Computed values

Q: What does r²SCAN+rVV10 give for a shorted capacitor of wurtzite GaN (0001) between Co(0001) electrodes (8 cation planes thick, hcp Co strained to fit the film, abrupt single-domain model, at the interface that the polarization points toward) (remark: not checked against measurements; an electrode reconstructed)?
A: The Ga(film)–Co(electrode) contacts per unit interface area is 34.2 per nm², the minimum distance between Ga in the film and Co in the electrode is 2.48 Å and the average Ga(film)–Co(electrode) contact distance is 2.74 Å.